Task: estimate the DSH result for ilmenite LiNbO₃.
Answer: theoretical widest DOS gap near the Fermi level E_F 6.759 eV and theoretical energy gap between occupied and unoccupied states 6.759 eV
Measurements on LiNbO3 (trigonal, R3c) find a band gap of 4.2 eV (single crystal).

Q: What does HSE12 give for a (001) film of SnTiZr (thickness t ≈ 8 Å (ordered-cell indices), Si substitution at the outermost Sn sites)?
A: The theoretical band-gap energy is 0.00 eV.

Q: What does DFT-PBEsol give for Cd at the Ag position (site 1 of 2) in tetragonal Ag₃Sn (space group I4/mmm) (1 out of 24)?
A: The energy of substitution is 0.21 eV.

Q: What does DFT-PBEsol give for rhombohedral ClHNiO (space group R3m)?
A: The magnetic moment per atom is 0.50 μB per atom.

Task: estimate the HSE12s result for the tetragonal Ta₂VW₃(1 1 0) surface (space group P4/mmm) (film thickness 4.5 Å) (remark: doubtful: it includes the strain energy of another functional's geometry).
Answer: surface energy σ 3.30 J m⁻²

Task: estimate the WC result for the (010) surface of TiAl2 (space group Pmmn) (9.4 Å film).
Answer: N(E) within ~0.2 eV of E_F 0.824 states/eV per atom

Task: estimate the DFT-HSE06 result for Na substituting for Ba in BaCuSi2P3 (space group P21/m) (1 in 6) (remark: doubtful: it includes the strain energy of another functional's geometry).
Answer: energy of substitution 2.97 eV

Q: What does DFT-HSE06 give for La at the W position (site 2 of 2) in monoclinic O₃W (space group P2₁/c) (1 out of 8)?
A: The theoretical widest DOS gap near the Fermi level E_F is 1.847 eV, the theoretical energy gap between occupied and unoccupied states is 1.847 eV, the total spin magnetic moment of the cell is 1 Bohr magnetons and the largest on-site spin moment is 0.577 Bohr magnetons.
Experiment gives O3W (P21/c) a band gap of 2.8 eV (n-type).

Q: What does r2SCAN+SOC give for the rhombohedral Ag₂LaZn(10-10) surface (space group R-3m) (film thickness 7.9 Å)?
A: The theoretical band-gap energy is 0.00 eV.

Task: estimate the HSEsol result for the trigonal AlHSiSr(11-20) surface (space group P3m1) (film thickness 8.4 Å).
Answer: E_vac − E_VBM 4.35 eV

Task: estimate the DFT-PBEsol result for the monoclinic CdCuGaS₃(0 1 0) surface (space group Cm) (film thickness 7.7 Å).
Answer: E_vac − E_VBM 5.30 eV

Task: estimate the DFT-PBEsol result for the rhombohedral HoNaS₂(10-10) surface (space group R-3m) (film thickness 4.5 Å) (remark: not the ground state).
Answer: magnetic moment per atom 1.00 μB per atom

Task: estimate the DFT-r2SCAN result for rhombohedral AsNTi₂ (space group R3m).
Answer: theoretical band-gap energy 0.00 eV

Q: What does r2SCAN+D4 give for BaSiF6 (space group Fm-3m)?
A: The electron effective mass is 0.63 mₑ.

Q: What does BEEF-vdW give for the tetragonal Ga₂V₃(1 0 0) surface (space group P4/mbm) (film thickness 6.5 Å)?
A: The work function φ is 4.51 eV.

Task: estimate the DFT-PBEsol result for a neutral Co vacancy (site 2 of 2) in MgCo (space group Fd-3m) (24-atom cell).
Answer: N(E) within ~0.4 eV of E_F 0.956 states/eV per atom, spin polarization near the Fermi level -38.55 %, total spin magnetic moment of the cell 11.71 Bohr magnetons and largest on-site spin moment 1.432 Bohr magnetons

Task: estimate the HISS result for the (001) surface of MoAl2 (space group Cmcm) (9.2 Å film).
Answer: N(E) within ~0.2 eV of E_F 0.406 states/eV per atom

Q: What does DFT-r2SCAN give for the monoclinic Au₂Ni₄Sn₇(0 0 1) surface (space group C2/m) (film thickness 8.2 Å)?
A: The surface energy σ is 1.03 J m⁻².

Task: estimate the DFT-HSE06 result for PbCd3Se4 (space group I-42m).
Answer: heat of formation -0.64 eV per atom

Task: estimate the PET-OMat-S (machine-learned potential) result for the (001) surface of BaIrAs2 (space group Cmcm) (11.3 Å film).
Answer: surface energy σ 0.53 J m⁻²

Task: estimate the DFT-r2SCAN result for a neutral O vacancy (4-fold site) in orthorhombic O₄WY (space group Cmmm) (24-atom host supercell, chemical potentials taken from the elemental phases).
Answer: defect formation energy 3.90 eV

Task: estimate the DFT-PBEsol result for BeCdSSe (space group P3m1).
Answer: volume 20.5 Å3/atom

Task: estimate the vdW-DF-cx result for a neutral Ti vacancy (6-fold site) in Ti10CuSb5 (space group C2) (32-atom cell).
Answer: N(E) within ~0.4 eV of E_F 1.071 states/eV per atom

Task: estimate the DFT-PBEsol result for the trigonal SnTe₂(10-10) surface (space group P-3m1) (film thickness 11.1 Å).
Answer: N(E) within ~0.2 eV of E_F 0.804 states/eV per atom